At the r2SCAN level, CaAlSi (space group I41md) shows a ρ of 2.39 g/cm3, an energy relative to competing phases of 13 meV/atom, an energy of cohesion of 3.88 eV/atom and a Fermi-level density of states of 0.35 per eV per atom.
At the r2SCAN+rVV10 level, Sn2KCl5 (space group I4/mcm, tetragonal) shows a ρ of 3.50 g/cm3, an energy relative to competing phases of -15 meV/atom and an energy of cohesion of 3.32 eV/atom.
According to r2SCAN+rVV10, LaSe2 (space group P21/c) has a ρ of 6.33 g/cm3, an energy relative to competing phases of -11 meV/atom and an energy of cohesion of 5.25 eV/atom.
According to r2SCAN+rVV10, MgTl4Te3 (space group I4/mcm, tetragonal) has a ρ of 8.33 g/cm3, an energy relative to competing phases of 67 meV/atom, an energy of cohesion of 2.77 eV/atom and a Fermi-level density of states of 0.01 per eV per atom.